triclinic Fe4AsPO11 [P1]; r2SCAN (remark: not the ground state); mean nearest-neighbour (NN) distance of phosphorus for a coordination number of 4 1.545 Å
monoclinic Co3C2Se2O10 [C2/m]; r2SCAN; a 9.167 Å; length of lattice vector b 6.466 Å; cell length c 7.786 Å
monoclinic LaNdAl2O2Se4 [Cm]; PBEsol; V/N 18.3 Å³/atom
Th2S2SeH2, Te replacing Se (Te_Se) in a sheet, 1 of 4 replaced; r2SCAN+D4; ionization potential (IP) 7.42 eV
tetragonal AuZn2Ga(110) surface [P4/mmm], 7.4 Å thick film; HSE06 (remark: doubtful); vacuum work function 4.43 eV
tetragonal Ni5Cu4 [I4/mmm]; r2SCAN (remark: doubtful); largest atomic spin magnetic moment 0.556 μB
hexagonal Ca6Pd2Ge(10-10) surface [P-62m], 13.4 Å thick film; r2SCAN+SOC; vacuum work function 2.79 eV
monoclinic Sc2Te(100) surface [C2/m], 22.5 Å thick film; HSE12s; calculated band gap 0.00 eV
monoclinic MnCrF5 [C2/c], Ga replacing Mn (Ga_Mn), 1 of 4 replaced; PBEsol; ΔE_sub 0.68 eV
V2SiN2S2 [P-6m2], (11-20) surface, 4.5 Å film; r2SCAN; surface energy σ 1.58 J/m^2
hexagonal Zr6GeSb2 [P-62m]; PBEsol; B0 126 GPa
hexagonal La2Rh3Zn(10-10) surface [P6_3/mmc], 14.5 Å thick film; rev-vdW-DF2 (remark: doubtful: it includes the strain energy of another functional's geometry); surface energy σ 1.47 J/m^2
tetragonal HfCo4As2(100) surface [P4_2/mnm], 7.0 Å thick film; PBEsol+DMFT; highest long-lived on-site d-electron moment in the paramagnetic (PM) phase 1.129 μB; largest instantaneous d-shell magnetic moment 1.687 μB; mass enhancement m*/m 2.137
HfZr2S3Se3 [R3]; rVV10; V/N 24.4 Å³/atom
monoclinic Cu2SbTe3(010) surface [Cc], 14.7 Å thick film; r2SCAN; calculated band gap 0.00 eV
orthorhombic MgVO3 [Cmcm]; r2SCAN; largest atomic spin magnetic moment 0.789 μB
rhombohedral Eu2PI(11-20) surface [R-3m], 4.3 Å thick film; PBEsol; electron affinity 2.40 eV
cubic Ba2UCoO6 [Fm-3m]; r2SCAN; V/N 14.5 Å³/atom
cubic MnTiF6 [Fm-3m], Cl replacing F (Cl_F), 1 of 24 replaced; BEEF-vdW (remark: doubtful: it includes the strain energy of another functional's geometry); ΔE_sub 2.51 eV
BeZnTe2 [Cm], neutral Zn vacancy (site 1 of 2), 32-atom cell, from the pure elements; HSE06 (remark: doubtful: it includes the strain energy of another functional's geometry); defect formation enthalpy ΔHf 3.20 eV
trigonal Hf2TaNb3C6 [P-3m1]; vdW-DF-C09; DOS near EF (about ±0.4 eV) 0.326 states/eV per atom
trigonal BeZn2Se2Te(11-20) surface [P3m1], 9.9 Å thick film; SCAN+rVV10; ionization potential (IP) 5.81 eV
monoclinic Pt3TeSe4S [Cm]; TM; DOS near EF (about ±0.4 eV) 0.228 states/eV per atom
InGaAsSb [P3m1], Cd substituting for In, 1 in 9; PBEsol; calculated ε(lowest unoccupied) − ε(highest occupied) 0.000 eV